DFT results

Formula & Symmetry & Case & Method & Remark & Result \\
\hline
La1 P2 Pd4 & P42/mnm & neutral P-on-Pd antisite defect, 28-atom cell, μi = μi(pure element) & PBEsol & - & ΔEf 0.76 eV \\
Sn6SSe5 & C2/m & (010) surface, 12.6 Å film & HISS & doubtful: it includes the strain energy of another functional's geometry & surface formation energy 0.04 J m⁻² \\
Mg5HfAg4 & P4/mmm & (110) surface, 8.9 Å film & HSE06 & doubtful: it includes the strain energy of another functional's geometry & surface formation energy 1.02 J m⁻² \\
C4 Nb3 W1 & R-3m & Mo replacing W, on 1 of 4 sublattice sites & AM05 & doubtful: it includes the strain energy of another functional's geometry & energy of substitution -0.21 eV \\
Ba1 Sn2 Te3 & Pmc21 & - & PET-MAD-S 1.6 (machine-learned potential) & without LO-TO splitting & highest optical phonon frequency at Γ 148 cm-1 \\
ScHCl & R-3m & neutral H vacancy, 24-atom cell, from the pure elements & PET-OMAD-S (machine-learned potential) & doubtful: it includes the strain energy of another functional's geometry & ΔEf 1.33 eV \\
C2 Co1 Sc1 (100) surface & P4/nmm & 11.6-Å-thick slab & MACE-MPA-0 (machine-learned potential) & - & surface formation energy 2.03 J m⁻² \\
Ag3 Al2 Cu1 & P3m1 & - & BLYP & - & average DOS within approximately ±0.4 eV of the Fermi level 0.295 states/eV per atom \\